DFT results

We ran r2SCAN+rVV10 on a Si atom (in C3H9Si; bonded to 3 C, and to O of the surface) of reacted SiMe3Cl (split into C3H9Si (on O) and Cl (on Zr)) on fluorinated monoclinic ZrO2(001), with 7.5 bridging F per nm² (coverage 0.93 per nm²) (remark: other products may be lower) and found that its shortest bond length Si-C is 1.86 Å, its longest bond length Si-C is 1.87 Å, its bond length Si-O (to the surface) is 1.72 Å and its height above the adsorbate-free surface's top heavy atom is 1.6 Å. We ran RPBE on r2SCAN geometries on Ca migration by the vacancy mechanism in IrSi (Pnma) (on Si's site, paired with a vacancy of Si, axes b < a < c) (remark: not checked against measurements; may not be converged with the cell's size; the host rearranges differently round the pair and the lone vacancy) and found that its solute-vacancy binding energy (positive if they attract) is 1.66 eV. When the aqueous cleavage of the Si-O bond of Si(OH)2F-OSi(OH)3 (a cluster model of SiO2) by HF2⁻ (2 further explicit waters, etchant at 1 mol/L, associative path) is calculated with r2SCAN-D4/SMD//B3LYP-D4 (remark: this method missed its lab check; the change with temperature is unreliable), the log10 of the Eyring rate per bond in s⁻¹ (80 °C, 1 mol/L of etchant) is 6.6. When an O atom (neighbours Ga at 1.85 Å (which has 4 O), Zn at 1.92 Å (5 O), In at 2.04 Å (5 O); 3.28 Å from the defect) at an O vacancy (charge 0; the missing O was bonded to 1 In, 1 Ga and 2 Zn; nearest metals Ga at 1.6 Å, In at 1.6 Å, Zn at 2.7 Å, Zn at 2.9 Å and Ga at 3.1 Å) in amorphous In-Ga-Zn oxide (In:Ga:Zn = 1:1:2) is calculated with HSE06 ΔSCF on r2SCAN geometries (remark: not checked against measurements; a learned potential made the glass), the core-level O 1s binding-energy shift (relative to its element's mean in the defect-free film) is -0.11 eV. When a bilayer of H-WSeTe (Se-W-Te from the bottom) on H-WSeTe (Te-W-Se from the bottom) sliding from AbA BaB to AbA CbC stacking (site order: bottom to top, uppercase = anion) is calculated with optB86b-vdW (remark: not checked against measurements; sensitive to the choice of valence shells), the interlayer binding energy (in AbA BaB stacking) is 24.93 meV/Å², the sliding barrier (out of AbA BaB stacking) is 23.11 meV per unit cell, the sliding barrier per area (out of AbA BaB stacking) is 2.294 meV/Å², the sliding barrier (out of AbA CbC stacking) is 9.06 meV per unit cell and the peak interlayer shear stress (out of AbA BaB stacking) is 499 MPa. When the aqueous conversion of [Mn(SO4)(OH)(H2O)4]⁻ (distorted octahedral, sextet, ligand bound by 1 sulfuryl O) to [Mn(SO4)(OH)(H2O)2]⁻ (tetrahedral, sextet, ligand bound by 1 sulfuryl O) (balanced by liquid water; ligand, in any protonation state: sulfate) is calculated with ωB97M-V/SMD//B3LYP-D4 with no outer waters (remark: not checked against measurements), the standard Gibbs energy change at 25 °C is 1.4 kJ/mol. We ran r²SCAN on an extra He atom in amorphous Ta2N (in one cell, at the most stable site, with nearby atoms Ta 2.20, N 2.23, N 2.40, N 2.49, Ta 2.78 Å away) (remark: a learned potential made the glass) and found that its vibrational frequency of He in the fixed host (lowest of three modes) is 348 cm⁻¹, its vibrational frequency of He in the fixed host (middle of three modes) is 407 cm⁻¹ and its vibrational frequency of He in the fixed host (highest of three modes) is 529 cm⁻¹. When Sc-doped BaZrO3 perovskite with 1 Sc on Zr sites and 1 interstitial hydrogen per 8 f.u. (unstressed, most stable arrangement identified, Pm space group) is calculated with r2SCAN+rVV10 (remark: not checked against measurements), the effective coordination number of Zr is 6, the largest displacement of Zr from its ideal site is 0.10 Å, the mean bond length of Sc is 2.101 Å, the shortest bond of Sc is 2.009 Å, the effective coordination number of Sc is 5.8 and the largest displacement of Sc from its ideal site is 0.14 Å. We ran B2GP-PLYP-D3(BJ)//ωB97X-D3(BJ) on the gas-phase dissociative electron attachment e⁻ + MnCp(CO)(PH3) → MnCp(PH3)⁻ (as loosely held pieces) + CO (remark: not checked against measurements; a ground state's spin is unsure; spin-contaminated) and found that its thermochemical threshold energy at 0 K is 0.19 eV. When the reaction Ru(hfac)2(CO)2* → Ru(hfac)2(CO)* + CO* on Ru(0001) precovered with 5.0 O per nm² (1.59 nm² cell, hfac: hexafluoroacetylacetonate) is calculated with harmonic transition-state theory on optB88-vdW//rev-vdW-DF2 (remark: the same calculation in rev-vdW-DF2 missed its lab check on clean surfaces' barriers; may be too fast, as any rise to the separated fragments isn't counted), the log10 of the forward rate constant in s⁻¹ (200 °C) is 11.5, the log10 of the forward rate constant in s⁻¹ (300 °C) is 11.7 and the log10 of the forward rate constant in s⁻¹ (400 °C) is 11.9. When a H_{i} center in Bi3SbTe6 (R-3m, #166) (atomically ordered alloy, each species in equilibrium with its pure elemental phase) is calculated with r2SCAN+rVV10 with HSE06 band edges (remark: a lower state may be missing; not checked against measurements), the formation energy with Fermi level in mid gap is 0.82 eV and the most stable charge with Fermi level in mid gap is 1 e. We ran r²SCAN on an O atom (bonded to 1 In, 1 Ga and 2 Zn; 3.78 Å from the defect) at an O vacancy (charge +2; the missing O was bonded to 1 In and 1 Ga; nearest metals In at 2.3 Å, Zn at 2.9 Å, Ga at 3.1 Å, In at 3.2 Å and In at 3.3 Å) in amorphous InGaZnO4 cooled from the melt at 3 K/ps (remark: not checked against measurements; a learned potential made the glass; includes a lasting rearrangement of the glass; without the cell's charged background, about 0.2 eV higher per unit of positive charge; with the core hole its sign may differ) and found that its initial-state O 1s binding-energy shift (relative to its element's mean in the defect-free film) is -0.27 eV and its initial-state O 1s binding-energy shift (relative to the same atom without the defect) is -0.14 eV.